Simulation summary

r²SCAN+rVV10 predicts that (CS2)(S12) in R-3m has an incompressibility of 12 GPa. r2SCAN predicts that Ca3Y3ScMg22 in R3m has an incompressibility of 38 GPa.